compound  space group  functional  remark  ω_max(Γ) [cm⁻¹]
SnGa2MgAs4  I-42m  r2SCAN+rVV10  without LO-TO splitting  330
AlY3O6  Cmc21  r2SCAN  without LO-TO splitting  757